Calculations on silicon replacing aluminum in AlTa2C MAX phase (space group P63/mmc) (1 in 8) with PBEsol (remark: doubtful) yield a substitution energy of 0.14 eV.
With HSE06, we obtain for the (100) surface of tetragonal Al2AuPtCa (space group P4/nmm) (6.4 Å film) (remark: doubtful: it includes the strain energy of another functional's geometry) a surface energy of 1.06 J/m².
With PBEsol, we obtain for the (100) surface of tetragonal TiZnBaSe4 (space group P4/nbm) (12.2 Å film) an electron affinity of 4.15 eV.
With LDA, we obtain for hexagonal Bi2RhMg6 (space group P-62m) (remark: doubtful) a density of states within about 0.2 eV of the Fermi level of 0.306 states/eV per atom.
With r²SCAN, we obtain for ZrTiPd (space group I4mm) a density of states within about 0.2 eV of the Fermi level of 0.765 states/eV per atom and a mean Fermi velocity of 3.469 10⁵ m/s.
With rev-vdW-DF2, we obtain for an ultrathin sheet of tetragonal Nb2Se (space group P4/nmm) (3 layers) a density of states within about 0.2 eV of the Fermi level of 0.652 states/eV per atom.
With LDA, we obtain for rhombohedral Zn4HgSTe4 (space group R3m) (remark: doubtful: it includes the strain energy of another functional's geometry) a formation energy of -0.23 eV per atom.
With PBEsol, we obtain for FeCuO (space group P4/nmm) (remark: not the ground state) a formation energy of -0.45 eV per atom.
Calculations on a neutral sulfur monovacancy (next to 1 Ge and 2 Sb) in triclinic Ge2SbS3 (space group P-1) (36-atom cell) with r²SCAN+rVV10 yield a mean outward shift of the defect site's first shell of neighbours of -0.071 Å and a largest shift of a host atom of 0.199 Å.
Calculations on orthorhombic Zn2MoHf2 (space group Cmmm) with r²SCAN+SOC (remark: doubtful: it includes the strain energy of another functional's geometry) yield a formation energy of -0.14 eV per atom.
Calculations on FeRu3CoNi2 (space group Amm2) with PET-OMat-S (machine-learned potential) yield a shear modulus (Hill average) of 117.0 GPa, a Young's modulus (Hill average) of 290.1 GPa, a highest zone-centre vibration of the computed cell of 261.0 cm⁻¹, a Poisson's ratio (Hill average) of 0.240, a longitudinal speed of sound in a polycrystal of 5.715 km/s and a transverse speed of sound in a polycrystal of 3.343 km/s.
With r²SCAN+SOC, we obtain for a neutral Pt vacancy (site 1 of 4) in Sc2Pt9Zn (space group P4/mmm) (24-atom cell, from the pure elements) (remark: doubtful: it includes the strain energy of another functional's geometry) a formation energy of 1.69 eV.
Calculations on Ag substituting for W in WP2 (space group Cmc21) (12.5% Ag) with r²SCAN yield a density of states within about 0.4 eV of the Fermi level of 0.251 states/eV per atom.
Calculations on lithium replacing magnesium in rhombohedral In2Pd4LaMg (space group R-3m) (1 in 4) with r²SCAN yield a density of states within about 0.4 eV of the Fermi level of 0.467 states/eV per atom.
Calculations on orthorhombic Ir6Hf3ScY2 (space group Immm) with HSE06 yield a calculated band gap of 0.00 eV.
With r²SCAN, we obtain for monoclinic CoHf3Si3 (space group C2/m) a formation energy of -0.84 eV per atom.